Q: What does DFT-r2SCAN give for TlRuF6 (R-3m)?
A: The DOS effective mass md* of the conduction band is 23 m₀, the NC (300 K) is 2.8e+21 per cm³, the ΔE to next CB (same spin) is 0.00 eV, the effective mass of a hole (m*h) is 2.1 m₀, the m*_DOS,h is 2.1 m₀ and the effective density of states in the valence band at 300 K is 7.5e+19 per cm³.

Task: estimate the DFT-r2SCAN result for In4AgPt2 (R-3m).
Answer: unscreened Drude ħω_p 6.09 eV, smallest principal value of unscreened ħω_p 4.69 eV, lowest-energy plasmon 11.26 eV, plasmonic quality factor −ε1/ε2 at 633 nm 0.93, solar absorptance αs (opaque) 28 % and luminous transmittance T_lum for a 10 nm thin film 36 %

Task: estimate the DFT-r2SCAN result for CuIrTiMg (F-43m).
Answer: total DOS at the Fermi energy calculated with SOC 0.57 per eV per atom and SOC-corrected cohesive energy 4.62 eV per atom

Q: What does DFT-r2SCAN give for IrRhSi (F-43m)?
A: The CIELAB lightness L* is 83, the CIE 1976 a* coordinate is 1, the colour coordinate b* is 8 and the C*ab is 8.

Q: What does DFT-r2SCAN give for CuMnSc2C (P4/mmm)?
A: The Fermi-level DOS projected onto Sc 3d orbitals (per eV per Sc atom) is 0.47, the Fermi-level DOS projected onto Mn 3d orbitals (per eV per Mn atom) is 0.24, the Fermi-level DOS projected onto Cu 3d orbitals (per eV per Cu atom) is 0.10 and the Fermi-level DOS projected onto C 2p orbitals (per eV per C atom) is 0.051.

Task: estimate the r²SCAN+rVV10 result for the 119Sn Mössbauer spectrum of Sr2SnS4 (P21/c).
Answer: Sn isomer shift relative to CaSnO3 or SnO2 1.28 mm/s, tin quadrupole splitting Δ 0.47 mm/s, electric field gradient Vzz at Sn -5.21 ×10²¹ V/m² and asymmetry parameter of the electric field gradient at Sn 0.75

Task: estimate the DFT-r2SCAN result for Rb2In3 (I4/mmm).
Answer: DOS effective mass md* of the conduction band 0.72 m₀, NC (300 K) 1.5e+19 per cm³, spacing of the two lowest CBs 0.38 eV, effective mass of a hole (m*h) 1.1 m₀, m*_DOS,h 2.2 m₀ and effective density of states in the valence band at 300 K 8.4e+19 per cm³

Task: estimate the DFT-r2SCAN result for Co2YAsN (Cmcm).
Answer: electric field gradient Vzz at As 2.11 ×10²¹ V/m², asymmetry parameter of the electric field gradient at As 0.16, size of the As NMR quadrupolar coupling CQ 15.9 MHz, position of the highest-frequency peak in the arsenic NQR spectrum 7.96 MHz, electric field gradient Vzz at N 0.79 ×10²¹ V/m² and asymmetry parameter of the electric field gradient at N 0.53

Task: estimate the r²SCAN+rVV10 result for CsGdMnSe3 (Cmcm).
Answer: electron mass parallel to the c-axis 2.1 m₀, effective mass of electrons along the crystallographic a axis 2.7 m₀ and electron effective mass along [010] 24 m₀

Task: estimate the DFT-r2SCAN result for Zn2Tl3NaF8 (P-3m1).
Answer: nearest-neighbour Zn–F distance 1.87 Å, nearest-neighbour Na–F distance 2.27 Å and nearest-neighbour Tl–F distance 2.46 Å

Q: What does DFT-r2SCAN give for ZnTl2SiSe4 (I-42m)?
A: The Eg (r2SCAN, no SOC) is 0.81 eV.

Task: estimate the r²SCAN+U+rVV10 result for CrTl2RbBr6 (R-3).
Answer: in-plane electron effective mass m*ab 2.6 m₀ and electron mass parallel to the c-axis 2.5 m₀

Task: estimate the r²SCAN+rVV10 result for K3Pr2AcSe6 (C2/m).
Answer: hole effective mass along a 0.71 m₀, hole effective mass along b 0.72 m₀ and mh* (⊥ ab plane) 2.6 m₀

Task: estimate the r²SCAN+rVV10 result for Mg4Se3S (Pmn21).
Answer: average electron effective mass 0.24 m₀

Task: estimate the DFT-HSE06 result for TiCuKSeS2 (P21/m).
Answer: calculated minimum direct band gap 0.61 eV, calculated electronic band gap Eg with SOC included 0.52 eV and calculated direct gap Eg,dir with spin-orbit coupling included 0.60 eV

Task: estimate the DFT-r2SCAN result for Ca3Rh2Si4 (C2/m).
Answer: plasma frequency ωp 3.22 eV, r.m.s. Fermi speed 4.40 ×10⁵ m/s, interconnect figure of merit ρλ 22.4 ×10⁻¹⁶ Ω m², lowest free-carrier plasma energy 1.82 eV, largest principal plasma frequency 4.20 eV and product of resistivity and electron mean free path along the most favourable axis 13.7 ×10⁻¹⁶ Ω m²